DFT results

Mo2Se3Te (space group P-3m1), P-3m1 configuration, 24% heteroatomic pairs by PBE+D3(BJ) => E − E(P3m1 order, 6% unlike pairs) 1.081 meV per atom
W2Se3Te (space group P-6m2), P3m1 configuration, 15% heteroatomic pairs by DFT-HSE06 (remark: doubtful: it includes the strain energy of another functional's geometry) => E − E(P3m1 order, 6% unlike pairs) 1.121 meV per atom
WMoN2 (space group P-6m2) by PET-OMat-S (machine-learned potential) => E − E(P3m1 order, 6% unlike pairs) -2.560 meV per atom